First-principles data

r²SCAN on r²SCAN+rVV10 geometries predicts that a surface Si atom (bonded to 3 Si, and to F of the adsorbate; 2.8 Å below the adsorbate-free surface's top heavy atom; one of 2 alike) beside reacted ClF3 (split into Cl (on Si) and 3 × F (on Si)) on Si(100)-(2×1), with one OH and one H on each dimer, and every OH on the same side of the row (coverage 0.85 per nm²) (remark: other products may be lower) has a Bader charge of Si (ground state) of 0.69 e, a Bader charge of Si (with the core hole, counting its charge) of -0.35 e and a range of the initial-state Si 2p3/2 shifts over the like atoms (highest less lowest) of 0.12 eV.
DFT-r2SCAN gives the Mg_{Si}-S_{O} complex in α-quartz silica (space group P3_221) (charge state -2) a Bader charge of Si (one atom 3.4 Å from the defect's centre) of 3.20 e, a Bader charge of O (one atom 3.6 Å from the defect's centre) of -1.63 e, a Bader charge of Si (mean over 2 atoms 3.7 Å from the defect's centre) of 3.21 e, a Bader charge of O (mean over 2 atoms 3.8 Å from the defect's centre) of -1.62 e, a Bader charge of O (one atom 3.9 Å from the defect's centre) of -1.63 e and a Bader charge of O (one atom 4.0 Å from the defect's centre) of -1.63 e.